bare (0001)-oriented β-Si3N4 surface, surface Si atom (bonded to 3 N, and to N of the adsorbate; 0.2 Å below the adsorbate-free surface's top heavy atom) beside intact adsorbed SiMe3(NHSiMe3), areal coverage of 0.67 per square nanometer by PBEsol ΔSCF on r2SCAN+rVV10 geometries (remark: its lab check passed, but had no case like this; the surface is metastable, as it has a lower form; at best metastable, as a reacted form is lower) => core-level Si 2p3/2 binding energy (from the vacuum level of the adsorbate-free surface, calibrated to one measured line) 106.92 eV, core-level Si 2p3/2 binding-energy shift (relative to the substrate's own line) 0.19 eV
hydroxylated monoclinic HfO2(-111), with 2.3 terminal OH and 2.3 bridging OH per nm², band of the skeletal bend at C bonded to C and two O (mixed with the skeletal bend at C bonded to C and three F; one mode per cell) at the reacting site after the step OH* + CF3COOH → O2CCF3* + H2O, 1.3 nm² cell by rev-vdW-DF2 (remark: such values missed their lab check in r2SCAN+rVV10; the product may have lower forms) => harmonic wavenumber 769 cm-1
diamond cubic Si, substitutional N atom, neutral, off-center N, 1 unpaired electron by HSE06 (partly with r2SCAN force constants) + T-matrix (remark: not checked against measurements; leaves out scattering by the defect's spin or reorientation; from a small supercell, whose images affect the defect strongly) => lowest resonant phonon-scattering frequency (sharp or broad, from the scattering phase shifts) 4.3 THz
TaI5/Al-terminated Al3Ta(110) with an I precoverage of 5.7 nm⁻², periodic surface cell of 1.4 square nanometres by optB88-vdW//rev-vdW-DF2 (remark: the same calculation in rev-vdW-DF2 missed its lab check on clean surfaces) => adsorption energy (negative if bound) -0.90 eV
initially bare amorphous InGaZnO4, then modified (O replaced by 2 F: 7.7 per nm²), recoil ejection of ZnF from the surface, kick along the outward normal to the group ZnF as a whole with ligands that it shared with its neighbours, which has 1 Zn-O, 3 Zn-F and 1 F-Ga bonds to the surface and whose Zn lies 1.01 Å below the highest atom, 1.16 nm² cell at 0 K by r2SCAN+rVV10 on r2SCAN geometries (remark: not checked against measurements; a learned potential made the glass) => frozen-atom removal energy (to take neutral ZnF far away with every atom frozen) 9.17 eV
β-Ga2O3 (#12), C incorporated on the O sublattice adjacent to Ti incorporated on the Ga sublattice, defect charge -1, 4-fold O site (O–Ga 1.87–2.07 Å) and 6-fold Ga site (Ga–O 1.94–2.07 Å) by r²SCAN (remark: such values missed their lab check) => initial-state O 1s binding-energy shift from the perfect crystal (mean over 2 atoms 3.1 Å from the defect's centre, the highest in value of 3 sorts there) -0.46 eV, initial-state O 1s binding-energy shift from the perfect crystal (one atom 3.2 Å from the defect's centre) -0.54 eV, initial-state O 1s binding-energy shift from the perfect crystal (mean over 2 atoms 3.8 Å from the defect's centre) -0.49 eV, initial-state O 1s binding-energy shift from the perfect crystal (one atom 4.0 Å from the defect's centre) -0.51 eV
wurtzite AlN, Ti incorporated on the Al sublattice adjacent to Y incorporated on the Al sublattice, charge -1, spin 1, about Cs symmetry, nucleus: Al with 4 N at 1.85 to 1.92 Å, 2.87 Å from the atom with the most spin, mean of 2 alike by DD-PBE0 on HSE06 geometries (remark: the isotropic part lacks core polarization) => isotropic ²⁷Al hyperfine coupling a 5.62 MHz, axial ²⁷Al hyperfine coupling b (A∥ = a + 2b) 0.43 MHz
wurtzite GaN (P63mc), In on Ga's site next to Mg on Ga's site, charge 0, spin 1/2, about C1 symmetry, nucleus: Ga with 4 N at 1.92 to 1.95 Å, 5.05 Å from the atom with the most spin by r2SCAN on HSE06 geometries (remark: may not be the lowest state of this charge; the cell is far too small for this state; sensitive to the k-mesh; the isotropic part lacks core polarization; in a test radical the isotropic part was over 25% off the all-electron value) => isotropic ⁶⁹Ga hyperfine coupling a -26.4 MHz, axial ⁶⁹Ga hyperfine coupling b (A∥ = a + 2b) 1.41 MHz
Zn at the coincidence interface of Ru(0001) with N-terminated wurtzite AlN(000-1), substituting for Ru 1.0 Å from the interface plane, one solute atom per 0.76 nm², matched at 4:3 surface cells, rotated by 30°, AlN strained by 0.5% and 0.5% by r²SCAN (remark: not checked against measurements; an idealized interface, with no sites tried inside the AlN) => segregation energy from a substitutional site in bulk Ru (negative if bound) -0.58 eV
amorphous indium zinc oxide with an atomic In:Zn ratio of 2:1, O atom (bonded to 4 Zn; 3.66 Å from the defect) at interstitial H (charge +1; as a hydroxyl; nearest metals In at 2.6 Å, In at 2.7 Å, In at 3.0 Å, In at 3.1 Å and In at 3.1 Å) by LAK on r2SCAN geometries (remark: such values missed their lab check; a learned potential made the glass; includes a lasting rearrangement of the glass) => quadrupole coupling C_Q of ¹⁷O 1.73 MHz
low-density amorphous SiO2 network, reaction Si-O + HCl → Si-Cl + H-O of one molecule with one Si-O bond, attack at the Si of one SiO4 unit, 1.63 Å bond taken as typical, leaving O shared by 2 Si with a bridging angle of 127° by PBE0-D3(BJ) on r2SCAN+rVV10 geometries (remark: the glass is a bond-switching model) => calculated gap of the cell at Γ (before the molecule comes) 8.21 eV, calculated gap of the cell at Γ (with the molecule beside it, before it reacts) 7.82 eV, calculated gap of the cell at Γ (at the transition state) 7.62 eV, calculated gap of the cell at Γ (in the product) 8.13 eV
cleavage of the Si–N bond of the silicon nitride cluster model SiF3-N(SiH3)2 by HF in aqueous solution, microsolvated with 1 extra H2O, 1 mol·L⁻¹ etchant, associative (via adduct) by ωB97M-V/C-PCM//B3LYP-D4 (remark: this method missed its lab check) => Gibbs energy of the reactant complex relative to the separated reactants (25 °C) 31.7 kJ/mol, Gibbs energy of the first transition state relative to the separated reactants (Si-F forms and H transfer, 25 °C) 46.1 kJ/mol, Gibbs energy of the first intermediate relative to the separated reactants (adduct, 25 °C) 51.7 kJ/mol, Gibbs energy of the second transition state relative to the separated reactants (H transfer, 25 °C) 78.7 kJ/mol, Gibbs energy of the second intermediate relative to the separated reactants (adduct, 25 °C) -0.5 kJ/mol, Gibbs energy of the third transition state relative to the separated reactants (Si-O forms, 25 °C) 10.3 kJ/mol